First-principles data

r2SCAN gives V4CP3 in P63/mmc, No. 194 a cell volume per atom of 12.1 A^3/atom. r2SCAN predicts that MoNb2Zr3C6 in R3m, No. 160 has a net magnetization of 0.00 μB/atom. r2SCAN with the gap of HSE06, with independent particles predicts that LuI3 in R-3c, No. 167 has a maximum principal index of refraction at λ = 450 nm of 2.37. r2SCAN with the gap of G0W0@r2SCAN, with independent particles predicts that marcasite-type RuTe2 (gap: G0W0, wavelength: 365, period: 100, width: 30, height: 150) has a 365 nm refractive index (RI) of the film of 4.01 and a 365 nm k value of the film of 2.95. r2SCAN+rVV10 gives Be7Zn2HgTe10 in C2, No. 5 a net magnetization of 0.00 μB/atom. PBEsol gives BeZrC in P63/mmc, No. 194 an electrical resistivity of a square nanowire 8 nm wide at room temperature of 28.2 micro-ohm cm. r2SCAN+rVV10 with the gap of HSE06, with independent particles gives BiIrZr in F-43m, No. 216 a 365 nm k value of the film of 2.90 and a 365 nm refractive index (RI) of the film of 4.70. r2SCAN predicts that Na3TlF6 in Pna21 has a net magnetization of 0.00 μB/atom. r2SCAN gives corundum-type Ta2Mg4O9 in P-3c1, No. 165 a volumetric mass density of 6.22 g cm⁻³, an energy above the lowest-energy combination of other phases of -24 meV per atom and a cohesive energy of 6.31 eV atom⁻¹. the Boltzmann equation for a metal (on r2SCAN's electron-phonon coupling, with PBEsol's spin-orbit correction) predicts that W2N in P63/mmc, No. 194 has an electron λ_mfp (300 K, r2SCAN, any SOC correction applied) of 4.7 nm, a resistivity due to electron-phonon scattering at room temperature of 24.87 micro-ohm cm, a line resistivity at 8 nm linewidth and 300 K (square cross-section, r2SCAN with any spin-orbit coupling correction) of 33.1 micro-ohm cm, a r2SCAN Drude scattering time τ of electrons at room temperature, including any SOC correction of 8.5 fs, a ratio of worst-direction to best-direction resistivity in r2SCAN, after any SOC correction of 1.29 and a lowest principal value of ρe-ph at room temperature from r2SCAN with any correction for spin-orbit interaction of 23.03 micro-ohm cm. Experimentally, W2N (β, Fm-3m) has a resistivity of 71 μΩ cm (298 K). r2SCAN+rVV10 gives AgRb2AsSe4 in Fddd, No. 70 a volumetric mass density of 4.44 g cm⁻³, an energy above the lowest-energy combination of other phases of 22 meV per atom and a cohesive energy of 3.02 eV atom⁻¹. Boltzmann equation in r2SCAN+U gives CoMg3O4 in R-3m, No. 166 (temperature: 300) an average frequency-normalised phonon broadening at room temperature from r2SCAN+U Boltzmann transport calculations of 1.10 % and a κC/(κP + κC) at room temperature (r2SCAN+U phonon BTE) of 3.00 %.